Calculated properties

dielectric-dependent PBE0 run on Ga₂AsP/Nb₂O₅ interface (remark: a learned potential made the glass; this method failed its lab check) finished: computed insulator gap = 5.268 eV
r2SCAN+rVV10 with HSE06 band edges run on F-43m BP(110) on Ia-3 Y2O3(110) finished: valence offset (film less substrate) = 2.81 eV, conduction offset (film less substrate) = -0.92 eV
r2SCAN with HSE06 band edges run on crystalline Nb on amorphous ZrO2 with 7 O/nm² between them (remark: a learned potential made the glass; doubtful) finished: hole barrier = 3.813 eV
HSE06 with spin–orbit coupling run on Hg₀.₁₈₇₅Cd₀.₆₈₇₅Mg₀.₁₂₅Se–In₀.₁₂₅Al₀.₁₂₅Ga₀.₇₅Sb heterointerface, coherently strained to (110)-oriented GaSb (remark: this method failed a lab check: barrier for electrons) finished: electron barrier from the first layer into the second = 0.865 eV
r2SCAN+rVV10 with HSE06 band edges run on bilayer with Mo₀.₂₅W₀.₇₅Se₂ on top of PtSeS finished: electron barrier from the lower sheet into the upper = 0.905 eV
r2SCAN+rVV10 run on C15 YRh₂(110) on orthorhombic LaGaO₃(001) finished: shortest distance across = 2.17 Å, interface dipole = -0.36 eV
r2SCAN+rVV10 with HSE06 band edges run on cubic Fe(110) on a trigonal Ge₂Sb₂Te₅(0001) substrate (remark: this method failed a lab check: a barrier's change between two metals on one substrate) finished: electron barrier = -0.09 eV, hole barrier = 0.42 eV
r2SCAN with HSE06 band edges run on CuPb–Al₂O₃ interface (remark: a learned potential made the glass; doubtful) finished: hole barrier = 4.169 eV
DFT-r2SCAN run on As-doped NiGe(010)/Ge(001) interface (As on Ge site), sheet concentration of 1.55×10¹⁴ atoms/cm² (remark: the Fermi level reaches a band edge; an idealized interface; this method failed its lab check) finished: shift of the electron barrier (doped less clean) = -0.04 eV
r2SCAN with HSE06 band edges run on La₅Si₃ deposited on ZnO(0001) (remark: this method failed its lab check) finished: electron barrier = -1.03 eV, hole barrier = 3.52 eV
r2SCAN with HSE06 band edges run on VPt₃ deposited on ZnO(0001̄) (remark: this method failed its lab check) finished: electron barrier = 0.10 eV, hole barrier = 2.40 eV
DFT-r2SCAN run on B-doped ScSi(010)/Si(001) interface (B on Si site), sheet concentration of 1.69×10¹⁴ atoms/cm² (remark: another sort of site lies lower; a nearly equal site gives another shift; the Fermi level reaches a band edge; a lone dopant may differ; an idealized interface; this method failed its lab check) finished: shift of the electron barrier (doped less clean) = 0.10 eV